Computed values

formula & space group & theory & bulk modulus [GPa] \\
\hline
ScRuPdAl & F$\bar{4}$3m & r²SCAN & 167 \\
SmPd2In & Fm-3m & GGA-PBE & 97 \\
Li2Si2O5 & C2/c & r²SCAN & 59 \\
Sc$_{3}$Hf$_{3}$CoGa$_{2}$ & P$\bar{6}$2m & GGA-PBE & 86 \\
Ag$_{3}$Sb & Pmmn & r²SCAN & 84 \\
Y$_{2}$Rh$_{3}$Ge & R$\bar{3}$m & r²SCAN & 148 \\
SrSnF$_{4}$ & P4/nmm & r2SCAN+rVV10 & 37 \\
NaReO$_{4}$ & F$\bar{4}$3m & GGA-PBE & 14 \\
GdRu$_{2}$Si$_{2}$ & I4/mmm & r2SCAN+rVV10 & 161 \\
CsAuO$_{2}$ & Cmcm & r2SCAN+rVV10 & 32 \\
Sr$_{2}$Cr(BO$_{3}$)$_{2}$ & C2/m & r2SCAN+rVV10 & 87 \\
ZrB$_{6}$ & Pm$\bar{3}$m & GGA-PBE & 179 \\